{"compound": "the aqueous cleavage of the Si-Ge bond of SiH2(GeH3)-GeH3 (a cluster model of SiGe) by HCl", "system": "3 further explicit waters, etchant at 1 mol/L, its parts already together, direct path with no adduct", "method": "LC-ωPBE-D3(BJ)/SMD//B3LYP-D4", "remark": "this method missed its lab check; rough, as its top isn't a saddle; ωB97M-V's barriers for Ge and SiGe are far above those from measured etch rates", "Gibbs energy barrier at 25 °C (largest rise from the reactants or any minimum reached first) [kJ/mol]": 123.1, "log10 of the Eyring rate per bond in s⁻¹ (25 °C, 1 mol/L of preassociated etchant)": -8.8}
{"compound": "gas-phase dissociative ionization e⁻ + HfCp2Cl → HfCpCl + Cp⁺ + 2 e⁻", "method": "B2GP-PLYP-D3(BJ)//ωB97X-D3(BJ)", "remark": "not checked against measurements; a ground state's spin is unsure", "thermochemical threshold energy at 0 K [eV]": 12.94}
{"compound": "Nb4N3", "space_group": "I4/mmm", "system": "dissolved Co, rich limits set by the pure elements or spontaneous vacancies, ignoring other compounds", "method": "r2SCAN", "remark": "this method missed its lab check; this route is in doubt", "equilibrium activation energy of diffusion by Nb vacancies, from its most stable site (Nb-rich) [eV]": 4.95, "equilibrium activation energy of diffusion by Nb vacancies, from its most stable site (N-rich) [eV]": 3.32}
{"compound": "Al(111) slab with a single Ta-for-Al substitution at 4.7 Å depth", "method": "RPBE on rescaled rev-vdW-DF2 geometries", "remark": "the same calculation in rev-vdW-DF2 missed its lab check on pure metals", "substitution energy (Ta taken from solid Ta, Al returned to solid Al) [eV]": -0.83}
{"compound": "OH adsorbed on Mo(110) precovered with 8.9 Cl per nm²", "system": "1.12 nm² cell", "method": "rev-vdW-DF2", "remark": "the layer rearranges into a higher form than its reference, and a lower one may exist", "net Bader charge on the adsorbate [e]": -0.59, "work function change on adsorption [eV]": -0.03, "highest harmonic wavenumber of the adsorbate [cm-1]": 3539}
{"compound": "Sc-substituted wurtzite AlN (16.7% of all cation sites) with neighboring c-plane cation layers filled one by one", "system": "stress-free conditions, Al40Sc8N48 computational cell, concerted polarization reversal of the whole cell via the layered hexagonal geometry", "method": "PBEsol", "spontaneous polarization (half the charge switched along c) [μC/cm²]": 125.7}
{"compound": "ordered Ga0.125Al0.875N", "space_group": "Cm", "system": "hafnium dopant on a gallium site, ordered phase of the alloy", "method": "HSE06", "remark": "spin-orbit coupling matters here, and is left out; less sure for a partly filled d or f shell; the host's gap may be too narrow; this method missed its lab check", "transition level above valence band (+1/0) [eV]": 4.82, "transition level below conduction band (+1/0) [eV]": 0.41}
{"compound": "dissociative ionization of gaseous Ge(SH)3 to Ge(SH)2⁺ + SH + 2e⁻ by electron impact", "method": "ωB97M-V//ωB97X-D3(BJ)", "remark": "not checked against measurements", "thermochemical threshold energy at 0 K [eV]": 10.24}